We ran r²SCAN on Cu1 Pt1 Sc1 Zr1 in F-43m and found that its permittivity at 633 nm (ε1) is -3.1 and its permittivity at 633 nm (ε2) is 7.1. When Al3 Mn1 Sc2 in P63/mmc is calculated with r²SCAN, the permittivity at 633 nm (ε1) is -2.4 and the permittivity at 633 nm (ε2) is 21. We ran r²SCAN on As4 Ni3 Rh1 Y2 in P-4m2 and found that its permittivity at 633 nm (ε1) is 0.43 and its permittivity at 633 nm (ε2) is 19. When La1 P3 Sc2 in P-3m1 is calculated with r²SCAN, the permittivity at 633 nm (ε1) is 9.1 and the permittivity at 633 nm (ε2) is 11. When Sr1 Zn5 in P6/mmm is calculated with r²SCAN, the permittivity at 633 nm (ε1) is -5.0 and the permittivity at 633 nm (ε2) is 25. When Cu1 In1 Sn1 in C2/m is calculated with r²SCAN, the permittivity at 633 nm (ε1) is -32 and the permittivity at 633 nm (ε2) is 24. When Al1 Ru6 Sc5 in Immm is calculated with r²SCAN, the permittivity at 633 nm (ε1) is -1.0 and the permittivity at 633 nm (ε2) is 6.5. We ran r²SCAN on C2 Nb3 in P-3m1 and found that its permittivity at 633 nm (ε1) is 0.59 and its permittivity at 633 nm (ε2) is 27. When Bi1 Ni1 Se1 in P3m1 is calculated with r2SCAN+rVV10, the permittivity at 633 nm (ε1) is 2.7 and the permittivity at 633 nm (ε2) is 24. We ran r²SCAN on Ga1 Ru1 Y2 in P4/mmm and found that its permittivity at 633 nm (ε1) is -0.44 and its permittivity at 633 nm (ε2) is 19. We ran r²SCAN on Pd2 Sn2 Y1 in P4/nmm and found that its permittivity at 633 nm (ε1) is -6.3 and its permittivity at 633 nm (ε2) is 11. We ran r²SCAN on Ni2AuSe3 in P-3m1 and found that its permittivity at 633 nm (ε1) is -2.9 and its permittivity at 633 nm (ε2) is 25. When HfNbB4 in Immm is calculated with r²SCAN, the permittivity at 633 nm (ε1) is -6.7 and the permittivity at 633 nm (ε2) is 15. When Mg6PtGa in I4/mmm is calculated with r²SCAN, the permittivity at 633 nm (ε1) is -28 and the permittivity at 633 nm (ε2) is 19. We ran r²SCAN on Ge1 Hf2 Sb1 in R3m and found that its permittivity at 633 nm (ε1) is 9.3 and its permittivity at 633 nm (ε2) is 18. We ran r2SCAN+rVV10 on C18H16BrS8 in P-1 and found that its permittivity at 633 nm (ε1) is 4.9 and its permittivity at 633 nm (ε2) is 1.4. When Co2RhSi2 in P4/mbm is calculated with r²SCAN, the permittivity at 633 nm (ε1) is 2.5 and the permittivity at 633 nm (ε2) is 11. We ran r2SCAN+rVV10 on As1 La6 Si2 Te3 in C2/m and found that its permittivity at 633 nm (ε1) is 6.9 and its permittivity at 633 nm (ε2) is 5.9. When Al5 Ir1 Pt1 Sr1 in Imm2 is calculated with r²SCAN, the permittivity at 633 nm (ε1) is -7.8 and the permittivity at 633 nm (ε2) is 13. We ran r²SCAN on A15 Cr3Si and found that its permittivity at 633 nm (ε1) is 3.0 and its permittivity at 633 nm (ε2) is 38. When Ag2 Ca8 Ni1 in C2/m is calculated with r²SCAN, the permittivity at 633 nm (ε1) is -9.7 and the permittivity at 633 nm (ε2) is 7.6. We ran r²SCAN on Ca2 Ge3 Pt5 in Ibam and found that its permittivity at 633 nm (ε1) is -4.1 and its permittivity at 633 nm (ε2) is 16. We ran r²SCAN on Ca4 Pd1 Pt1 in P4/mmm and found that its permittivity at 633 nm (ε1) is -12 and its permittivity at 633 nm (ε2) is 15. When Cu2 Ga2 Mg1 Y1 in P-3m1 is calculated with r²SCAN, the permittivity at 633 nm (ε1) is -5.1 and the permittivity at 633 nm (ε2) is 9.5.